At the r²SCAN+rVV10 level, one W atom on an ideal, vacancy-free hexagonal bilayer SiO2 film (free-standing) (remark: this method missed its lab check; a lower site may be missing) shows a binding energy at the most stable site, relative to the free atom (positive = bound) of 0.77 eV and an energy at the most stable site relative to bulk W of 7.58 eV.
At the r²SCAN+rVV10//rev-vdW-DF2 level, Rh3P2 (P-4m2) (remark: not checked against measurements; has imaginary modes) shows an E_form (from solid Rh and black phosphorus) of -0.8 eV/atom.
At the transition-state theory on r²SCAN+rVV10 level, MoO2Cl2 adsorbed on a full inhibitor layer of acetylacetone (enol) (bound by Hacac → C5H7O2* + H*; 2.6 per nm²), less one molecule per cell, on pristine C54-TiSi2(001) (1.57 nm² surface unit cell) (remark: not checked against measurements; the slab has a lower form; with estimated vibrations) shows an Arrhenius parameter Ea of molecular desorption at 400 °C of 4.16 eV, a log10 of the desorption prefactor of the molecularly adsorbed species in s⁻¹ at 400 °C of 19.2, a log10 of the rate coefficient for molecular desorption in s⁻¹ at 250 °C of -20.8, a log10 of the rate coefficient for molecular desorption in s⁻¹ at 400 °C of -11.9 and a log10 of the rate coefficient for molecular desorption in s⁻¹ at 550 °C of -6.2.
According to RPBE//r²SCAN+rVV10, the reaction Si-H* + CoCp2 → Si-Co(C5H5)* + CpH (ligand exchange on a hydrogen-ended surface) on silicon (100)-(2×1) surface, dimer dangling bonds each saturated by one H (surface cell area 1.18 nm²) (remark: not checked against measurements; a spin crossing wasn't calculated; its electronic state is in doubt) has an overall barrier height, largest energy difference between any state and a later, higher one, counting desorption of 1.79 eV.
At the r²SCAN+rVV10//rev-vdW-DF2 level, CO2 adsorbed on Ir(111) precovered with 3.9 CH per nm² (1.03 nm² cell) (remark: the same calculation in rev-vdW-DF2 missed its lab check on clean surfaces) shows an adsorption energy (negative values indicate binding) of -0.30 eV and an E_ads − E_ads(clean surface), positive if weaker of -0.04 eV.
At the ωB97M-V//ωB97X-D3(BJ) level, the gas-phase dissociative ionization e⁻ + SnH(NH2)2 → SnH(NH2) + NH2⁺ + 2 e⁻ (remark: not checked against measurements) shows a 0 K thermochemical threshold energy of 12.68 eV.
According to BEEF-vdW on rev-vdW-DF2 geometries, an ordered monolayer of the phosphonic acid C18H39O3P (R-PO(OH)2 → RPO3* + H2, R = octadecyl) on clean copper (111) surface (remark: this kind of calculation missed its lab check; at one density or more, includes a rearrangement of the surface) has a surface coverage that minimizes the energy per molecule (out of 3.64, 4.55 and 5.21) of 4.55 molecules/nm².
According to r²SCAN ΔSCF on r²SCAN+rVV10 geometries, an F atom (in F2Si; bonded to Si; one of 2 alike) of reacted SiF2 (inserted into a surface Ge-Si bond) on hydrogen-passivated Si0.5Ge0.5(100)-2×1 surface (one H on each dimer atom) (θ = 0.82 nm⁻²) (remark: not checked against measurements; one random arrangement of the alloy; other products may be lower) has a F 1s XPS chemical shift referenced to the F atom bonded to Si in the free SiF2 molecule of -2.45 eV, an initial-state part of BE(F 1s) − BE(1s of Si-bonded F in SiF2 gas) of -0.35 eV and a F 1s core-level shift minus its initial-state part, relative to F bonded to Si in gas-phase SiF2 of -2.10 eV.
According to r2SCAN, an Al–H defect pair (Al_{Hf}–H_{i}) in monoclinic hafnium(IV) oxide (#14) (charge 0, C1 symmetry, local vibrational mode: the 2nd highest of 2, a bend or wag of H across its bond to O) has a harmonic frequency of 978 cm⁻¹.
According to optB88-vdW//r²SCAN+rVV10, (1,3-cyclohexadiene)(p-cymene)ruthenium adsorbed on a full inhibitor layer of aniline (bound by aniline → C6H6N* + ½ H2; 1.9 per nm²) on pristine Ru(0001) (1.57 nm² surface unit cell) (remark: not checked against measurements) has an energy of molecular adsorption, with negative values meaning bound of -1.31 eV.
At the r2SCAN level, wurtzite-type AlN with magnesium substituted on 8.33% and titanium on 8.33% of the cation sites (film orientation (0001), -2% biaxial strain, Al40Mg4Ti4N48 simulation cell, one quasi-random structure) (remark: not checked against measurements) shows a c-axis longitudinal speed of sound under open-circuit conditions of 10.71 km/s.
According to r²SCAN+rVV10//rev-vdW-DF2, an adlayer of Cp on Al-terminated γ-TiAl(110) (1.83 nm² surface supercell) (remark: not checked against measurements; the surface itself rearranges; the slab's lower magnetic state isn't used) has a mean reaction energy per adsorbate for forming the adlayer from CH4(g) and H2(g), at 4.9 nm⁻² of 6.70 eV.
According to PBEsol (partly with r²SCAN force constants) + T-matrix and Boltzmann transport, Br on the As site in zinc-blende GaAs (F-43m, cubic) (defect charge +2, concentration 1e20 cm⁻³, carrier-phonon scattering not included) (remark: the same calculation in r2SCAN missed its lab check on dopants that give free carriers) has an average defect scattering rate of 0.5 THz phonons from mass contrast alone of 7e-05 ns⁻¹, an average defect scattering rate of 1 THz phonons from mass contrast alone of 0.0014 ns⁻¹, an average defect scattering rate of 1.5 THz phonons from mass contrast alone of 0.013 ns⁻¹, an average defect scattering rate of 2 THz phonons from mass contrast alone of 0.091 ns⁻¹, an average defect scattering rate of 3 THz phonons from mass contrast alone of 0.10 ns⁻¹ and an average defect scattering rate of 4 THz phonons from mass contrast alone of 0.045 ns⁻¹.
According to ωB97M-V//ωB97X-D3(BJ), gaseous MoF2Cl⁺ (cation of: chlorodifluoromolybdenum) has a lowest-energy spin multiplicity of 3.
According to scalar-relativistic LDA, an isolated pair of neutral Na and Hf atoms (lowest electronic state found, classical scattering by the repulsive part of the potential, by centre-of-mass energy) (remark: not checked against measurements) has a MTCS at 100 eV of 3.53 Å², a MTCS at 300 eV of 2.05 Å², a MTCS at 1000 eV of 1.07 Å² and a MTCS at 3000 eV of 0.534 Å².
At the RPBE + defect scattering theory level, a Co-for-Ni substitution (Co_{Ni}) in dinickel silicide (#62) (Ni (4c), 1NN: Si, 2.29 Å) (remark: not checked against measurements) shows an average residual resistivity per at.% over crystal directions, dilute limit of 3.90 μΩ cm per at.%.